Calculated properties

We ran CCSD(T)//ωB97X-D3(BJ) on Br atom elimination from SeHBr upon gas-phase electron capture to leave the SeH⁻ anion (remark: not checked against measurements) and found that its 0 K thermochemical threshold energy is -0.09 eV.
When the gas-phase dissociative ionization e⁻ + InOCl → InO + Cl⁺ + 2 e⁻ is calculated with ωB97M-V//ωB97X-D3(BJ) (remark: not checked against measurements), the 0 K thermochemical threshold energy is 16.09 eV.
When the gas-phase electron-impact dissociative ionization e + RuCl(CO) → Ru(CO)⁺ + Cl + 2e is calculated with r2SCAN-D4//ωB97X-D3(BJ) (remark: not checked against measurements; a ground state's spin is unsure), the 0 K thermochemical threshold energy is 11.41 eV.
We ran PBE0-D3(BJ)//ωB97X-D3(BJ) on the gas-phase dissociative ionization e⁻ + P(tBu)Cl2 → PCl2⁺ + tBu + 2 e⁻ (remark: not checked against measurements) and found that its 0 K thermochemical threshold energy is 11.28 eV.
When the gas-phase DEA channel Si(CF3)Cl3 + e⁻ → SiCl3⁻ + CF3 is calculated with B2GP-PLYP-D3(BJ)//ωB97X-D3(BJ) (remark: not checked against measurements), the 0 K thermochemical threshold energy is 0.67 eV.
We ran r2SCAN-D4//ωB97X-D3(BJ) on the gas-phase ion-pair formation e⁻ + AlMe2(AsH3) → AlMe(AsH3)⁺ + CH3⁻ + e⁻ (remark: not checked against measurements) and found that its 0 K thermochemical threshold energy is 8.87 eV.
When the gas-phase ion-pair formation e⁻ + MoO2I2 → MoOI2⁺ + O⁻ + e⁻ is calculated with B2GP-PLYP-D3(BJ)//ωB97X-D3(BJ) (remark: not checked against measurements), the 0 K thermochemical threshold energy is 13.32 eV.
When the gas-phase dissociative electron attachment e⁻ + SBr2 → SBr⁻ + Br is calculated with B2GP-PLYP-D3(BJ)//ωB97X-D3(BJ) (remark: not checked against measurements), the 0 K thermochemical threshold energy is -0.46 eV.